Compound; Space group; System; Method; Remark; Result
α-cristobalite SiO2(101) with a single-silanol density of 4.9 nm⁻²; -; "reaction O-GaEt2* + NH2 → O-GaEt(CH2CH2)* + NH3 (hydrogen abstraction by a radical; following O-H* + GaEt3 → O-GaEt2* + C2H6; the grafted Ga is bonded to one O and one OH of the surface), cell area 1.63 nm²"; transition-state theory on r2SCAN+rVV10; "not checked against measurements; depends by tenths of an eV on whether the radical is hydrogen-bonded; depends on whether the radical takes a hydrogen bond"; "log10 of the rate of crossing the barrier in s⁻¹ (from the gas at 1 Torr, per free site, 400 °C) 4.8; log10 of the rate constant of crossing the barrier in s⁻¹ (from the adsorbed state, 100 °C) 10.3; log10 of the rate constant of crossing the barrier in s⁻¹ (from the adsorbed state, 200 °C) 10.5; log10 of the rate constant of crossing the barrier in s⁻¹ (from the adsorbed state, 300 °C) 10.6; log10 of the rate constant of crossing the barrier in s⁻¹ (from the adsorbed state, 400 °C) 10.7"
hafnium zirconate; Pc; O_i center, spin magnetic moments of 0 and 1 μB in charge states +2 and +1, respectively, metastable in charge state +2; DFT-r2SCAN; "one charge is never the lowest (negative U); one charge would lose its carrier to a band; the host also self-traps holes; such energies were too low in their lab check"; vertical photoionization energy (hole release from charge +2) 3.04 eV
gas-phase insertion Ni(tmeda)Cl2 + SiF2 → Ni(SiClF2)(tmeda)Cl; -; tmeda: tetramethylethylenediamine; ωB97X-D3(BJ); -; "Hirshfeld charge on the Ni in the product -0.03 e; Hirshfeld charge on the Si in the product 0.32 e"
Si0.5Ge0.5(100)-(2×1), with one Cl on each dimer atom; -; "etch step (*Si)2SiCl2 + Cl(g) → (*Si)SiCl3 + *Si• (Cl• breaking the Si-Si back bond; once the site has reacted with 1 Cl2), at a site where one Si atom starts bonded to Cl at 2.04, Cl at 2.06, Si at 2.33, Si at 2.34 Å, 1.22 nm² cell"; r2SCAN+rVV10; "this method missed its lab check on barriers; includes the strain of a crowded layer; no saddle was found; one random arrangement of the alloy; semilocal DFT tends to lower or remove radicals' barriers; the barrier from the intact adsorbed state is unknown; the path was followed in a higher electronic state"; activation barrier (from the start of the path) 0.00 eV